DFT results

We ran DFT-PBE on NbGaBi (Cc) and found that its average volume per atom is 22.1 Å³/atom.